First-principles data

With r2SCAN, we obtain for a neutral vacant Ti site (Va_{Ti}) (site 1 of 4) in ordered TiPtGe₀.₇₅Si₀.₂₅ (space group No. 8) (36-atom host supercell, chemical potentials taken from the elemental phases) a defect formation energy of 4.60 eV.